DFT results

Calculations on tetragonal ScCrRh₄Ga₂ in P4/mmm with r2SCAN meta-GGA yield a number of electrons in occupied 4s states per Ga atom of 1.2, an occupied Ga 4s band center relative to the Fermi level of -7.33 eV, a number of electrons in occupied 4p states per Ga atom of 2.2 and an occupied Ga 4p band center relative to the Fermi level of -3.83 eV.

Calculations on rhombohedral ScMoN₂ in R-3m with HSE06 hybrid DFT yield a size of the largest magnetic moment inside any molybdenum atomic sphere of 0.88 Bohr magnetons.